Computed values

## Ca₃Zr₄As₃ (space group P4/nmm, No. 129)
r²SCAN results
remark: the magnetic order is undecided
maximum on-site magnetic moment: 0.06 Bohr magnetons
μ0M: 0.00 T
Fermi-level spin polarization magnitude: 0.00 %
magnetic energy difference ΔE = E_other − EFM (lowest-energy other order): 0.0 meV per magnetic atom

## Ti₉N (space group Cmmm, No. 65)
r²SCAN results
maximum on-site magnetic moment: 0.42 Bohr magnetons
μ0M: 0.00 T
Fermi-level spin polarization magnitude: 0.00 %
magnetic energy difference ΔE = E_other − EFM (lowest-energy other order): -6 meV per magnetic atom

## löllingite (iron diarsenide)
r²SCAN results
maximum on-site magnetic moment: 0.82 Bohr magnetons
μ0M: 0.00 T
Fermi-level spin polarization magnitude: 0.00 %
magnetic energy difference ΔE = E_other − EFM (lowest-energy other order): -95.6 meV per magnetic atom

## CuHfSnO₅ (space group P2₁2₁2₁, No. 19)
r2SCAN+rVV10 results
maximum on-site magnetic moment: 0.64 Bohr magnetons
μ0M: 0.00 T
magnetic energy difference ΔE = E_other − EFM (lowest-energy other order): -28 meV per magnetic atom

## LiNbFe₂SiP (space group P4/nmm, No. 129)
r²SCAN results
remark: the magnetic order is undecided
maximum on-site magnetic moment: 2.56 Bohr magnetons
μ0M: 0.71 T
Fermi-level spin polarization magnitude: 15 %
magnetic energy difference ΔE = E_other − EFM (lowest-energy other order): 0.0 meV per magnetic atom

## W₃CrPt₈ (space group Cmmm, No. 65)
r²SCAN results
remark: the magnetic order is undecided
maximum on-site magnetic moment: 2.76 Bohr magnetons
μ0M: 0.14 T
Fermi-level spin polarization magnitude: 0.00 %
magnetic energy difference ΔE = E_other − EFM (lowest-energy other order): 0.0 meV per magnetic atom

## Ni₆CrO₈ (space group Fm3̄m, No. 225)
r2SCAN+U results
remark: the magnetic order is undecided
maximum on-site magnetic moment: 1.73 Bohr magnetons
μ0M: 0.16 T
magnetic energy difference ΔE = E_other − EFM (lowest-energy other order): -82 meV per magnetic atom

## Sr₂ZnCoO₄ (space group P3₁21, No. 152)
r2SCAN+U results
maximum on-site magnetic moment: 2.41 Bohr magnetons
μ0M: 0.00 T
magnetic energy difference ΔE = E_other − EFM (lowest-energy other order): -3 meV per magnetic atom

## Cu₂MnHfS₄ (space group Pc, No. 7)
r2SCAN+rVV10 results
maximum on-site magnetic moment: 4.20 Bohr magnetons
μ0M: 0.00 T
magnetic energy difference ΔE = E_other − EFM (lowest-energy other order): -28.7 meV per magnetic atom

## CrSn3P4 (space group R-3m)
r2SCAN+rVV10 results
remark: the magnetic order is undecided
maximum on-site magnetic moment: 3.24 Bohr magnetons
μ0M: 0.27 T
Fermi-level spin polarization magnitude: 9 %
magnetic energy difference ΔE = E_other − EFM (lowest-energy other order): 3 meV per magnetic atom

## LaFeGa₅Ge (space group P4mm, No. 99)
r²SCAN results
maximum on-site magnetic moment: 2.24 Bohr magnetons
μ0M: 0.00 T
Fermi-level spin polarization magnitude: 0.00 %
magnetic energy difference ΔE = E_other − EFM (lowest-energy other order): -15 meV per magnetic atom

## MgCoGe (space group P4/nmm)
r²SCAN results
remark: the magnetic order is undecided
maximum on-site magnetic moment: 0.36 Bohr magnetons
μ0M: 0.00 T
Fermi-level spin polarization magnitude: 0.00 %
magnetic energy difference ΔE = E_other − EFM (lowest-energy other order): -1 meV per magnetic atom

## LaNi₂O₃(NO₂) (space group P2₁, No. 4)
r2SCAN+U results
maximum on-site magnetic moment: 1.66 Bohr magnetons
μ0M: 0.00 T
magnetic energy difference ΔE = E_other − EFM (lowest-energy other order): -90 meV per magnetic atom

## bixbyite-type titanium sesquioxide
r2SCAN+U results
maximum on-site magnetic moment: 0.73 Bohr magnetons
μ0M: 0.42 T
magnetic energy difference ΔE = E_other − EFM (lowest-energy other order): 4 meV per magnetic atom

## SrMn2Ge (space group Cmcm)
r²SCAN results
maximum on-site magnetic moment: 3.91 Bohr magnetons
μ0M: 0.00 T
Fermi-level spin polarization magnitude: 0.00 %

## AgNiPS₄ (space group Pnma, No. 62)
r2SCAN+rVV10 results
maximum on-site magnetic moment: 1.34 Bohr magnetons
μ0M: 0.00 T
magnetic energy difference ΔE = E_other − EFM (lowest-energy other order): -115 meV per magnetic atom

## YFeC (space group P4₂/mmc, No. 131)
GGA-PBEsol results
remark: the magnetic order is undecided
maximum on-site magnetic moment: 1.14 Bohr magnetons
μ0M: 0.29 T
Fermi-level spin polarization magnitude: 42 %
magnetic energy difference ΔE = E_other − EFM (lowest-energy other order): 0.0 meV per magnetic atom

## NaBiReTcO₆ (space group R3, No. 146)
r²SCAN results
maximum on-site magnetic moment: 1.48 Bohr magnetons
μ0M: 0.00 T

## BaLaFeMoO6 (space group P21/m)
r2SCAN+U results
maximum on-site magnetic moment: 3.95 Bohr magnetons
μ0M: 0.00 T
magnetic energy difference ΔE = E_other − EFM (lowest-energy other order): -102 meV per magnetic atom

## PbTiO2 (space group P4/mmm)
r2SCAN+U+rVV10 results
remark: the magnetic order is undecided
maximum on-site magnetic moment: 0.17 Bohr magnetons
μ0M: 0.00 T
Fermi-level spin polarization magnitude: 0.00 %
magnetic energy difference ΔE = E_other − EFM (lowest-energy other order): -1 meV per magnetic atom

## MgMnTa₂Se₆ (space group P1̄, No. 2)
r2SCAN+rVV10 results
maximum on-site magnetic moment: 4.35 Bohr magnetons
μ0M: 0.08 T
Fermi-level spin polarization magnitude: 32 %
magnetic energy difference ΔE = E_other − EFM (lowest-energy other order): -45 meV per magnetic atom

## Ni₂IrO₅ (space group P1̄, No. 2)
r2SCAN+U results
maximum on-site magnetic moment: 1.57 Bohr magnetons
μ0M: 0.14 T
Fermi-level spin polarization magnitude: 3 %

## Fe4GaS8 (space group F-43m)
r²SCAN results
maximum on-site magnetic moment: 1.75 Bohr magnetons
μ0M: 0.37 T
Fermi-level spin polarization magnitude: 100 %
magnetic energy difference ΔE = E_other − EFM (lowest-energy other order): 7 meV per magnetic atom

## Ni₃Mn₉O₁₆ (space group P1, No. 1)
r2SCAN+U results
maximum on-site magnetic moment: 3.97 Bohr magnetons
μ0M: 1.20 T
magnetic energy difference ΔE = E_other − EFM (lowest-energy other order): -29 meV per magnetic atom